formula & system & functional & remark & ionisation energy (polarization's positive face) [eV] & ionisation energy (polarization's negative face) [eV] & electron affinity (polarization's positive face) [eV] & electron affinity (polarization's negative face) [eV] & calculated band gap (counting any surface states) [eV] \\
\hline
slab model of the orthorhombic Pca21 Hf0.5Zr0.5O2 (011) surface (free-standing, 8 cation layers) & pristine surfaces, applied biaxial strain -1.5%, c-axis polarization, Hf and Zr occupying alternate cation planes & one-shot HSE06 on r2SCAN+rVV10 orbitals and geometries & not checked against measurements; it may have no barrier to the lower form; only metastable; the k-mesh can miss a band edge & 5.20 & 7.24 & 1.40 & 3.44 & 3.80 \\